Calculated properties

formula	symmetry	case	method	remark	result
Co3Ta	I4/mmm	-	AM05	-	density of states within about 0.2 eV of the Fermi energy 1.270 states/eV per atom
CuGa2Pd	P4/mmm	-	PBEsol	-	density of states within about 0.2 eV of the Fermi energy 0.299 states/eV per atom; mean Fermi velocity ⟨v_F⟩ 8.422 10⁵ m/s
Ca2GeSnZn2	P-6m2	-	LDA+U	-	density of states within about 0.2 eV of the Fermi energy 0.194 states/eV per atom
dinickel germanide	P-62m	+2% biaxial strain in the (0001) plane	rev-vdW-DF2	-	density of states within about 0.2 eV of the Fermi energy 0.450 states/eV per atom
AgAuZr6	Pm-3	-	LDA	-	density of states within about 0.2 eV of the Fermi energy 1.205 states/eV per atom
B2Ni3	Immm	-1% uniaxial strain along [001]	PBEsol	-	density of states within about 0.2 eV of the Fermi energy 0.421 states/eV per atom; energy relative to the unstrained structure 0.673 meV per atom; uniaxial tensile stress (negative in compression) -2.336 GPa
NiGe2	C2/m	-1.5% uniaxial strain along [100]	PBEsol	-	density of states within about 0.2 eV of the Fermi energy 0.331 states/eV per atom; energy relative to the unstrained structure 1.489 meV per atom; uniaxial tensile stress (negative in compression) -2.047 GPa
C2Pd2Pt	C2	-4.5% biaxial strain in the (010) plane, other dimensions held	HSE06	-	density of states within about 0.2 eV of the Fermi energy 0.236 states/eV per atom; energy relative to the unstrained structure 79.22 meV per atom; avg. in-plane stress (+ = tension) -25.83 GPa
AlCa2Si3Zn4	C222	-	PBEsol	doubtful	density of states within about 0.2 eV of the Fermi energy 0.216 states/eV per atom
CaPt3Y2	P4/mmm	-	r2SCAN	-	density of states within about 0.2 eV of the Fermi energy 0.453 states/eV per atom
Al3Fe4Mn	P4/mmm	+1% uniaxial strain along [001]	LDA	doubtful	density of states within about 0.2 eV of the Fermi energy 0.932 states/eV per atom; spin polarisation near the Fermi level 56.33 %; max. atomic spin moment m_s 1.460 μ_B; magnetocrystalline anisotropy energy (positive for an easy axis) 0.029 meV per atom; magnetocrystalline anisotropy energy density (positive for an easy axis) 0.433 MJ/m³; μ_orb of the most magnetic element 0.020 μ_B
Hf3MgN4	I4/mmm	+2.25% uniaxial strain along [001]	WC	-	density of states within about 0.2 eV of the Fermi energy 0.196 states/eV per atom
AlLa2Si2	Immm	on the lattice of Sc2AlSi2	r2SCAN	-	density of states within about 0.2 eV of the Fermi energy 0.475 states/eV per atom
Nb2Ti3V4	P-3m1	-	AM05	-	density of states within about 0.2 eV of the Fermi energy 1.267 states/eV per atom
Ag3RhSc4	P4/mmm	-	LAK	-	density of states within about 0.2 eV of the Fermi energy 0.755 states/eV per atom
Cu3Li	Pm-3m	-	optB86b-vdW	-	density of states within about 0.2 eV of the Fermi energy 0.323 states/eV per atom; modulus of rigidity (Hill average) 39.03 GPa; E_Hill 103.5 GPa; elastic constant C11 124.7 GPa; elastic constant C12 86.36 GPa; elastic constant C44 62.57 GPa
GaHfNbTi	P4mm	on the lattice of HfTiNbSn	PBEsol	-	density of states within about 0.2 eV of the Fermi energy 1.146 states/eV per atom; mean Fermi velocity ⟨v_F⟩ 3.040 10⁵ m/s; modulus of rigidity (Hill average) 36.12 GPa; E_Hill 95.55 GPa; elastic constant C11 117.1 GPa; elastic constant C12 79.69 GPa
MnTiZr6	P-6m2	-	PBEsol+SOC	-	density of states within about 0.2 eV of the Fermi energy 1.141 states/eV per atom; max. atomic spin moment m_s 3.541 μ_B; maximum on-site orbital magnetic moment (absolute value) 0.003 μ_B
BiLu2Sb	R-3m	-	HSE06	-	density of states within about 0.2 eV of the Fermi energy 0.100 states/eV per atom
Ga4Nb3Ti	Pmm2	+2% biaxial strain in the (001) plane	r2SCAN	-	density of states within about 0.2 eV of the Fermi energy 0.425 states/eV per atom; energy relative to the unstrained structure 11.91 meV per atom; avg. in-plane stress (+ = tension) 5.631 GPa
La4PdPtZn2	Pmm2	-	HSE12s	-	density of states within about 0.2 eV of the Fermi energy 0.884 states/eV per atom
AgGa2Ta	P4/mmm	on the lattice of TaCuGa2	AM05	-	density of states within about 0.2 eV of the Fermi energy 0.235 states/eV per atom; mean Fermi velocity ⟨v_F⟩ 7.420 10⁵ m/s
A15 SnV3	-	-	r2SCAN+SOC	-	density of states within about 0.2 eV of the Fermi energy 1.425 states/eV per atom
GeHf3Si3Zr	Pm	-	PBEsol	-	density of states within about 0.2 eV of the Fermi energy 0.270 states/eV per atom
AlAs2Ga3N2	P3m1	-	LDA	-	density of states within about 0.2 eV of the Fermi energy 0.070 states/eV per atom
As2GaNi7	I4/mmm	-	LDA	-	density of states within about 0.2 eV of the Fermi energy 0.469 states/eV per atom
dititanium trisulfide	R-3	-	PBEsol	-	density of states within about 0.2 eV of the Fermi energy 0.564 states/eV per atom
Ni3V	P63/mmc	on the lattice of NbNi3	WC	-	density of states within about 0.2 eV of the Fermi energy 0.925 states/eV per atom
Hf5Os4Co	P4/mmm	-	AM05	-	density of states within about 0.2 eV of the Fermi energy 0.386 states/eV per atom
CuIr2Zn5	I4/mmm	-	WC	-	density of states within about 0.2 eV of the Fermi energy 0.385 states/eV per atom
NiPdPt2Si4	Pm	-	BLYP	-	density of states within about 0.2 eV of the Fermi energy 0.294 states/eV per atom
Au2Mg2Si2Sr	R-3m	-	rMS-RPBEl	-	density of states within about 0.2 eV of the Fermi energy 0.204 states/eV per atom